Calculated properties

[r²SCAN] PdNiLa3 (001) surface in C2/m, outermost layer Pd, subsurface La: surface energy per unit area = 0.85 J/m²
[r²SCAN] Ta2La2BaN6 (001) surface in I4/mmm, outermost layer half a layer of Ba, subsurface 2 N: surface energy per unit area = 0.90 J/m²
[r2SCAN+U+rVV10] MnOHCl (100) surface in Pnma, outermost layer OHCl, subsurface Mn: surface energy per unit area = 0.53 J/m²
[r²SCAN] calcite-type ScBO3 (10-14) surface in R-3c, outermost layer O, subsurface ScBO: surface energy per unit area = 0.97 J/m²